[HSE] NiAg7 in I4/mmm: formation energy = 0.11 eV/atom
[GGA-PBEsol] LuCrO4 in I41/amd, spins alternating (001) planes: magnetic moment = 0.00 μB/atom
[r²SCAN+SOC] ScZr4In in Cmmm: computed band gap = 0.00 eV
[rev-vdW-DF2] Zr2SnSSe5 in Cm, (001)-plane biaxial strain: -0.8%: energy relative to the unstrained cell = 0.807 meV/atom, mean in-plane stress, positive in tension = -0.607 GPa
[RPA@PBEsol] CrRuFe2 in P4/mmm (remark: doubtful: it includes the strain energy of another functional's geometry): formation energy = 0.11 eV/atom
[r²SCAN] HgZn6S7 in R3m: volume = 20.4 Å³/atom
[PET-OMat-S (machine-learned potential)] Ti2Ni6B in Fm-3m (remark: without LO-TO splitting): highest zone-center phonon = 629 cm-1
[GGA-PBEsol] Nb3GaN in Cmcm, +0.8% biaxial strain in the (001) plane: computed band gap = 0.00 eV